Simulation summary

| Formula | Space group | Case | Theory | net magnetic moment μ [μB per atom] |
|---|---|---|---|---|
| MnC18N5H16O4 | P-1 | - | rev-vdW-DF2 | 0.09 |
| UFe2Si2 | I4/mmm | +2.25% biaxial strain in the (001) plane, other dimensions held | DFT-LDA | 0.00 |